Computed values

Rb2ZrO3 [Cmcm, no. 63] / DFT-HSE06 / theoretical energy gap 5.20 eV
CaAlTeI3 [P2_1/m, no. 11] / r²SCAN+rVV10 / net spin moment 0.00 μ_B/atom
Sc3MgNi2Ag [P4/nmm, no. 129] / DFT-r2SCAN / enthalpy of formation -0.33 eV per atom
Si: the Si(001) surface with 1 C, 1 O and 2 H added, and 1 Si removed, structure 3388bb / PBEsol / net change in energy since the start -0.38 eV
Li2GeTeO6 [R3, no. 146] / DFT-r2SCAN / enthalpy of formation -1.74 eV per atom
B2 IrAl / r²SCAN+rVV10 / net spin moment 0.00 μ_B/atom
La2Th5Si12 [P6/mmm, no. 191] / r²SCAN+rVV10 / enthalpy of formation -0.62 eV per atom
antifluorite Mg2Pb / DFT-PBE / net spin moment 0.00 μ_B/atom
RbBr2F [P4/mmm, no. 123] / DFT-r2SCAN / theoretical energy gap 1.86 eV
phosphorus-doped GaSe with a dopant concentration of 10^20.5 cm⁻³, annealed at 500 °C after growth at 500 °C, an anion share of 1 and a hydrogen partial pressure of 10^0 bar / r²SCAN / log10 of the p-type carrier density in 1/cm³ 20.07 / chemical-potential supersaturation 0.517 eV
PtBe(210) [Pm-3m, no. 221] / DFT-PBE / WF 4.88 eV
BaThS3 [Pnma, no. 62] / mBJ / theoretical offset of the smallest direct gap above E_g from the modified Becke–Johnson (mBJ) potential 0.06 eV